## CrSn2 (space group P6422), (0001) surface plane, slab thickness = 12.4 Å
DFT-PBEsol results
work function: 4.2 eV

## Al4P2S3, (11-20)-oriented film, ~8 Å thick, indexed on the ordered crystal's axes, outermost S replaced by Te
r2SCAN+D3(BJ) results
work function: 5.6 eV

## MgCuAl2, (001)-oriented film, thickness: approx. 11 Å
r2SCAN+D4 results
work function: 4.3 eV

## TiNiGe2 (space group Pmn21), (100) surface plane, slab thickness = 5.8 Å
DFT-PBEsol results
work function: 4.5 eV

## Ti2GaAl (space group Pmmm), (110) surface plane, slab thickness = 4.6 Å
DFT-PBE results
work function: 4.1 eV

## D022 TaGa3, (100) surface plane, slab thickness = 9.5 Å
DFT (r2SCAN) results
work function: 4.5 eV

## B11 ZrAg (space group P4/nmm), (110) surface plane, slab thickness = 9.7 Å
DFT (r2SCAN) results
work function: 4.2 eV

## rock-salt HfC (space group Fm-3m), (001) surface plane, slab thickness = 4.6 Å
vdW-DF2 results
remark: doubtful
work function: 3.0 eV
measured: HfC (Fm-3m): work function 3.47 eV (298 K)

## MnVO4, (100)-oriented film, ~10 Å slab cut parallel to the {110} planes of the tetragonal parent structure
DFT-PBE results
work function: 6.5 eV

## Heusler MnAu2Al, (110) surface plane, slab thickness = 6.8 Å
PW91 results
work function: 4.4 eV

## MnFeNi2 (space group I-4m2), (100) surface plane, slab thickness = 5.3 Å
DFT-PBE results
work function: 4.4 eV

## Fe3Ge (space group Pm-3m), (111) surface, 4.2 Å film
DFT (r2SCAN) results
work function: 4.6 eV